Calculated properties

## Si_i in amorphous Cu50Ta50, optimized from starting points in the largest free-volume pockets, avg. over sites
RPBE on r²SCAN geometries results
remark: not checked against measurements; a learned potential made the glass
solution energy (against bulk Si): -0.60 eV

## glassy Si2N2O, one Kr atom, lowest-energy solute site in one amorphous cell, centred 2.4 Å from the nearest atom of the solute-free host, minimum solute–host separation r(Kr–O) = 2.65 Å
r²SCAN+rVV10 results
remark: not checked against measurements; a learned potential made the glass
solution energy (from the free gas, negative if bound): 1.40 eV
zero-point correction to the solution energy: 0.02 eV

## Rh_i in amorphous HfO2, charge state -1, E_F at midgap, averaged over the lowest-energy site of each cell
HSE06 on r²SCAN geometries results
remark: not checked against measurements; a learned potential made the glass; the glass settled further in some cells
solution energy (against a free Rh atom): -1.30 eV

## an extra Ca atom in hydrogenated amorphous silicon carbide (SiC:H) with 42% H, charge 0, mean over cells' lowest sites
DFT (r2SCAN) results
remark: not checked against measurements; the glass is a bond-switching model; the glass settled further in some cells
solution energy (against bulk Ca): -0.09 eV
solution energy (against a free Ca atom): -2.20 eV

## RhAl (Pm-3m, #221), interstitial B atom (B_i), B in its ground-state site, adjacent to 2 Rh and 4 Al, alpha-rhombohedral boron as the reference state
r²SCAN+rVV10 on rescaled r²SCAN geometries results
remark: not checked against measurements
solution energy (without zero-point energy): 4.10 eV

## Ta2AlC (P6_3/mmc, #194), Al-site Co (Co_Al)
optB86b-vdW on r²SCAN geometries results
remark: not checked against measurements
solution energy (against bulk Co and bulk Al): 1.26 eV

## Ni3Si (Pm-3m), interstitial N, most stable site, N next to 6 Ni, N taken from NH3 with release of H2
DFT (r2SCAN) results
remark: not checked against measurements
solution energy (without zero-point energy): 2.97 eV
solution energy (with zero-point energy): 2.58 eV

## La interstitial in a-SiBCN with 8% H, charge state +3, E_F at midgap, averaged over the lowest-energy site of each cell
r²SCAN+rVV10 on r²SCAN geometries results
remark: not checked against measurements; the glass is a bond-switching model; the guest binds to a flaw of the glass in some cells; the glass settled further in some cells
solution energy (against bulk La): -2.13 eV
solution energy (against a free La atom): -6.35 eV

## amorphous SiOCN network in which 11% of the atoms are hydrogen (simulation cell Si40O40N18C10H14), one CO molecule, lowest-energy solute site in one amorphous cell, centred 3.15 Å from the nearest atom of the solute-free host, minimum solute–host separation r(O–H) = 2.95 Å
PBE0-D3(BJ) on r²SCAN+rVV10 geometries results
remark: not checked against measurements; the glass is a bond-switching model; for the intact gas, which may also react with the glass
solution energy (from the free gas, negative if bound): -0.40 eV

## TiN (Fm-3m), interstitial Ru
PBEsol on r²SCAN geometries results
remark: not checked against measurements
solution energy (against bulk Ru): 9.65 eV

## CoAl (Pm-3m, #221), interstitial S atom (S_i), energetically preferred site, S with 4 Co and 2 Al neighbors, referenced to S2 gas
RPBE on rescaled r²SCAN geometries results
remark: not checked against measurements; run without spin, though r2SCAN would give the crystal moments; the small cell strains the interstitial, raising its energy
solution energy (without zero-point energy): 4.66 eV
solution energy (with zero-point energy from r2SCAN): 4.73 eV

## fluorosilicate glass (SiOF) with 7% F (modelled as Si36F8O68), one H2 molecule, at one cell's lowest site, centred 2.97 Å from the nearest atom of the undisturbed glass, closest contact H to F 2.82 Å
r²SCAN+rVV10 results
remark: not checked against measurements; the glass is a bond-switching model
solution energy (from the free gas, negative if bound): -0.12 eV
zero-point correction to the solution energy: 0.04 eV